DFT results

According to vdW-DF, TiZrN2 [P4/mmm, tetragonal] has an average DOS within approximately ±0.2 eV of the Fermi level of 0.398 states/eV per atom and a mean carrier speed at the Fermi energy of 7.515 10⁵ m/s.
At the GGA-PBEsol level, a (100) film of SnSb (about 15 Å thick) (remark: doubtful: the average over energy may be far from the value at the Fermi level itself, and can even change the other way) shows an average DOS within approximately ±0.2 eV of the Fermi level of 0.501 states/eV per atom.
At the HSE level, the (110) facet of c-BP (14.4 Å film) shows an E_vac − E_CBM of 4.83 eV.
According to GGA-PBEsol, HgInGaSe4 [C2] has an effective mass of electrons of 0.08 m_e.
At the r²SCAN level, a neutral N vacancy (site 1 of 4) in YScIn2N4 [Pmm2] (32-atom cell) shows a mean outward relaxation of the nearest neighbours around the defect of -0.006 Å and a max. displacement of host atoms of 0.099 Å.
According to rev-vdW-DF2, the (001) facet of Zr2N [P4_2/mnm, tetragonal] (4.9 Å film) has a calculated energy band gap of 0.00 eV.
According to PBEsol+D3(BJ), substitutional Cu on the Mg site (site 2 of 2) in Mg2GeSiO6 [R3, rhombohedral] (1 in 8) has a net magnetic moment of the simulation cell (spin only) of 1 Bohr magnetons and a maximum site-projected spin moment of 0.631 Bohr magnetons.
According to HSE, the (111) facet of cubic Ag2O (5.4 Å film) has a calculated smallest direct gap of 1.657 eV. Experiment gives bulk Ag2O (Pn-3m) a band gap of 1.46 eV.
According to GGA-PBEsol, the (11-20) facet of SnPdNiAu [P3m1, trigonal] (8.0 Å film) has a mean nearest-neighbour (NN) spacing of 2.502 Å, a film thickness t from the outermost nuclear positions of 6.387 Å and a smallest interatomic separation of 2.475 Å.
At the SCAN level, substitutional Ga on the Si site in IrTaSi [Pnma, orthorhombic] (25% Ga) shows an average DOS within approximately ±0.4 eV of the Fermi level of 0.374 states/eV per atom.
At the rev-vdW-DF2 level, the (10-10) facet of InSc2N3 [P-3m1, trigonal] (5.6 Å film) shows an E_vac − E_CBM of 3.78 eV.
According to GGA-PBE, CaSr2Ba3K2 [R3m, rhombohedral] has a mean atomic volume of 60.3 Å3/atom.
At the GGA-PBEsol level, the (010) facet of NiSi [Pmmn, orthorhombic] (9.8 Å film) shows a surface energy per unit area of 1.93 J/m².
At the GGA-PBE level, IrMo [R-3m, rhombohedral] shows an average DOS within approximately ±0.4 eV of the Fermi level of 0.814 states/eV per atom.
At the DFT-LDA level, a free-standing 2D crystal of ZrHf4S10 [C2/m, monoclinic] (1 layer) (remark: doubtful: it includes the strain energy of another functional's geometry) shows a formation energy per atom of -1.74 eV/atom.
At the PBE+D3(BJ) level, substitutional P on the Se site in MoSeTe [P-6m2, hexagonal] (1 in 8) shows a calculated occupied-unoccupied gap of 0.000 eV.
According to r²SCAN, the (111) facet of L12 Pt3Sc [Pm-3m, cubic] (6.9 Å film) (remark: doubtful: it includes the strain energy of another functional's geometry) has a surface energy per unit area of 1.95 J/m².
At the GGA-PBEsol level, substitutional Al on the Si site in Co2ThSi2 [I4/mmm, tetragonal] (1 in 10) (remark: doubtful: the average over energy may be far from the value at the Fermi level itself, and can even change the other way) shows a DOS spin polarization near E_F of 16.03 %.
At the PBE0@PBE level, the (010) surface of Ga2AlN3 [Immm] (6.2 Å film) shows an E_vac − E_CBM of 3.29 eV.
At the r2SCAN+D3(BJ) level, substitutional P on the O site (next to 1 Hf and 2 Ti) in Ti3Hf3N4O6 [Amm2, orthorhombic] (1 in 18) shows a calculated max. energy gap near E_F of 0.708 eV and a calculated occupied-unoccupied gap of 0.708 eV.
According to GGA-PBEsol, Cd4ZnMgO6 [Cm, monoclinic] has a mean atomic volume of 14.6 Å3/atom.
At the SCAN level, the (111) facet of Ag (7.2 Å film) (remark: doubtful: it includes the strain energy of another functional's geometry) shows a surface energy per unit area of 0.95 J/m². Experiment gives Ag (Fm-3m) a mean surface energy of 1.13 J/m² (solid-vapor interface).
At the r²SCAN level, Pd6Si2Ge [P3, trigonal] shows an average DOS within approximately ±0.4 eV of the Fermi level of 0.200 states/eV per atom.
According to PBE+D3, substitutional Ge on the As site (next to 1 Al, 1 As and 2 Ga) in AlGaAs2 [P2/m, monoclinic] (1 in 16) has a calculated occupied-unoccupied gap of 0.000 eV.
At the GGA-PBEsol level, the (110) facet of AlCu2Ti [P4mm, tetragonal] (6.2 Å film) shows a vacuum work function of 4.20 eV.
According to GGA-PBEsol, a neutral C vacancy (next to 1 Si and 3 Ta) in TaSiC2 [P63mc] (32-atom cell, from the pure elements) has a defect formation enthalpy ΔH_f of 0.92 eV.
According to GGA-PBE, the (11-20) facet of AlScN2 [R3m, rhombohedral] (8.2 Å film) has an ionisation energy of 4.16 eV.
At the GGA-PBE level, the (11-20) surface of Li2CuAlAs2 [R3m] (6.2 Å film) (remark: doubtful: it includes the strain energy of another functional's geometry) shows a surface energy per unit area of 0.54 J/m².
At the SevenNet-l3i5 (machine-learned potential) level, the (100) facet of GeSiN2O [P2_1, monoclinic] (4.8 Å film) shows a surface energy per unit area of 1.65 J/m².
At the r²SCAN level, substitutional Br on the Se site (site 3 of 4) in VSSe [P3m1, trigonal] (25% Br) shows an average DOS within approximately ±0.4 eV of the Fermi level of 0.240 states/eV per atom, a DOS spin polarization near E_F of -28.63 %, a net magnetic moment of the simulation cell (spin only) of 2.842 Bohr magnetons and a maximum site-projected spin moment of 1.044 Bohr magnetons.
At the WC level, a neutral vacant Sb site in SbTe2 [P-3m1, trigonal] (27-atom cell) shows an average DOS within approximately ±0.4 eV of the Fermi level of 0.648 states/eV per atom.
According to PBEsol+D3(BJ), the (0001) surface of Si3As3N [P63/m] (9.6 Å film) has an E_vac − E_CBM of 4.02 eV.